Calculated properties

Compound & Space group & Theory & Remark & m$_e$* [m₀] \\
\hline
AgAl2Se3I & Cm & r2SCAN & - & 0.21 \\
Ga$_2$STe$_2$ & I4$_1$md & MS-PBEl & doubtful & 1.85 \\
In$_2$GeF$_4$ & I4/mmm & LDA & - & 0.31 \\
SbSO$_3$F & P2$_1$/m & HSE06 & - & 1.16 \\
Ca$_3$SnSe$_4$ & Cmmm & r2SCAN & doubtful & 0.44 \\
ordered Sc$_{0.25}$Ga$_{0.25}$Al$_{0.5}$N & P3m1 & r2SCAN & - & 0.95 \\
KCaP & P4/nmm & TASK & - & 1.01 \\
Ga2BP3 & I-4m2 & r2SCAN & - & 0.34 \\
InSiCN & P3m1 & PBEsol+D3 & - & 0.22 \\
ordered BeZn$_{0.5}$Cd$_{0.5}$Se$_2$ & Pc & PBEsol & - & 0.17 \\
AgCuAl2O4 & P-6m2 & vdW-DF-cx & - & 0.74 \\
ScCu$_2$GaO$_4$ & P-3m1 & PBEsol & - & 0.47 \\
Ga$_2$Si$_2$S$_3$O$_3$ & P1 & r2SCAN & - & 0.64 \\
BiSbTe2I2 & Pm & vdW-DF3-opt2 & - & 0.37 \\
Cs$_2$PdH$_3$Cl & Amm2 & AM05 & - & 0.46 \\
HfAuAl & F-43m & LDA & - & 0.32 \\
SnHgSe$_2$ & P6$_3$mc & r2SCAN & doubtful & 0.52 \\
LuHBr$_2$ & P6$_3$/mmc & rev-vdW-DF2+U+SOC & - & 0.80 \\
PdSiS$_4$ & C2/m & r²SCAN+rVV10 & doubtful & 0.41 \\
Hf$_2$TiSeS$_5$ & P1 & rVV10 & doubtful & 0.68 \\
K2HfCl4Br2 & I4/m & TM & doubtful & 1.81 \\
ordered Sr$_{0.5}$Ca$_{0.5}$SnTeS & P2/m & PBEsol & - & 0.24 \\
Cu2CaSnSSe3 & Cm & PBEsol & - & 0.11 \\
Cs$_2$PbZn$_2$Se$_4$ & C2/m & TASK & - & 0.42 \\